1. TiPtSi2 (100) surface (Pmn21), 4.0 Å film: DFT-PBEsol workfunction 4.68 eV
2. Si2CGe (P3m1), (11-20) surface, 8.5 Å film: PET-OMAD-S (machine-learned potential) surface formation energy 0.46 J/m^2
3. Si2AsP, ultrathin sheet: DFT (LDA) (remark: doubtful) VBM depth below vacuum 5.78 eV
4. PbFCl-type barium hydride chloride (100) surface, 6.6 Å film: DFT-PBE film thickness t from the outermost nuclear positions 4.609 angstrom, minimum nearest-neighbour distance 2.533 angstrom
5. TiCrC2 (R-3m): DFT-PBE (remark: doubtful) a-axis lattice constant 2.960 angstrom, c 14.57 angstrom, crystal density 5.583 g/cm³, ⟨d_NN⟩ 2.079 angstrom, minimum nearest-neighbour distance 2.060 angstrom
6. 3R-MoSSe (R3m), sheet, 1 layer: HSEsol calculated minimum direct band gap 2.169 eV
7. Ti2Ni2Cu2Al9 (P3m1), Co substituting for Ni (next to 8 Al and 3 Ti), 25% Co: DFT (r2SCAN) N(E) within ~0.4 eV of E_F 0.432 states/eV per atom
8. ZrTiSi2 (Pmc21), neutral missing titanium atom (v_Ti), 32-atom cell, from the pure elements: DFT-PBE (remark: doubtful: it includes the strain energy of another functional's geometry) defect formation enthalpy ΔH_f 3.42 eV
9. Zr2CrB2 (P4/mbm): DFT-PBE (remark: not the ground state) N(E) within ~0.4 eV of E_F 0.694 states/eV per atom, spin polarization around the Fermi energy -36.20 %, largest single-site spin moment (m_max) 0.975 Bohr magnetons
10. Se (selenium) (P3121), neutral oxygen at an interstitial site (O_i), 27-atom cell: DFT (LDA) calculated widest band gap in the vicinity of the Fermi level 0.271 eV, calculated energy gap between occupied and unoccupied states 0.271 eV; vs lab value: undoped Se (hexagonal, P3121): band gap = 1.74 eV (300 K)
11. Na3Sb (Cmcm), neutral Sb vacancy, under -1.2% of biaxial strain in the (11-20) plane, 32-atom cell: PBE0 (remark: doubtful) net spin magnetic moment per cell 1 Bohr magnetons
12. WMoTe4 (Cm), ultrathin sheet, 2 layers: HSE06@PBE (remark: doubtful) CBM depth below vacuum 3.41 eV
13. Na2TaNbO6 (11-20) surface (R-3), 8.2 Å film: DFT-PBEsol surface formation energy 1.19 J/m^2
14. MgZnSnO4 (Pmc21): PBE+D3(BJ) formation energy per atom -1.94 eV atom⁻¹
15. ZrSnHf2Si2O12 (C2): DFT-PBEsol (remark: doubtful: the cell and its end members may not have kept one structure) excess enthalpy over a mechanical mixture of P2 SnHfSiO6 and P2 ZrHfSiO6 -2.054 meV/atom
16. CdSnMoO6 (P312): PET-OMat-S (machine-learned potential) lowest optical-branch frequency at the BZ center (negative for an imaginary mode) 51.42 cm^-1
17. Mo2WO9 (P-3m1): DFT-PBEsol (remark: doubtful: the gap is so narrow that the bands may be crossed or inverted) calculated bandgap energy 0.09 eV
18. TiTaAl6 (Cmmm), neutral aluminum antisite on the titanium site (Al_Ti), 32-atom cell: DFT (r2SCAN) N(E) within ~0.4 eV of E_F 0.300 states/eV per atom
19. SnSeTe (P3m1), ultrathin sheet, 1 layer: DFT (LDA) (remark: doubtful) workfunction 5.21 eV
20. Co3Ni2Si10 (C2/m), iron dopant on a cobalt site (Fe_Co) (site 2 of 2), 1 in 6: DFT (r2SCAN) (remark: doubtful: it includes the strain energy of another functional's geometry) energy of substitution 0.89 eV
21. Hf2TaNbTi4O16 (Imm2): hybrid DFT (HSE06) largest single-site spin moment (m_max) 0.537 Bohr magnetons
22. In3GaP2As2 (P-4m2), silicon dopant on a gallium site (Si_Ga), 1 in 4: PBE+D3 (remark: doubtful: it includes the strain energy of another functional's geometry) energy of substitution 1.14 eV
23. diamond-cubic germanium (Fd-3m), phosphorus substitutional (P_Ge), 1 in 32: PET-OMat-S (machine-learned potential) energy of substitution 0.17 eV
24. rock-salt hafnium mononitride (Fm-3m): DFT (r2SCAN) N(E) within ~0.4 eV of E_F 0.282 states/eV per atom